DFT results

According to r²SCAN, the Ta3Sc/amorphous SiO2 interface (remark: a learned potential made the glass) has a metal gate effective work function of 3.623 eV, an electrode work function (WF) after interface cleavage of 3.133 eV and an unrelaxed work of separation of 3.368 J m⁻².
At the r²SCAN level, crystalline NbTaN2 on amorphous HfO2 with 2 O/nm² between them (remark: a learned potential made the glass; this method failed its lab check) shows a metal gate effective work function of 4.287 eV.
At the r²SCAN level, the crystalline NbTaN2/amorphous HfSiO4 interface, interfacial oxygen 7 nm⁻² (remark: a learned potential made the glass; this method failed its lab check) shows a metal gate effective work function of 5.718 eV.
According to r²SCAN, the LuRh/amorphous Al2O3 interface (remark: a learned potential made the glass; this method failed a lab check: effective work function on HfO₂) has a metal gate effective work function of 3.680 eV.